Calculated properties

hexagonal P3 Sc5 [P63/mcm] by r2SCAN+rVV10 => mean atomic volume 18 A^3/atom